First-principles data

According to evGW0@r2SCAN, CsHO in Cmc21 (+3% biaxial strain in the (001) plane, other dimensions held) has a calculated VBM–CBM gap of 6.32 eV.

According to HSE, sodium potassium thallium bromide (NaKTl$_2$Br$_4$) in Cmmm, no. 65 has a calculated VBM–CBM gap of 2.98 eV.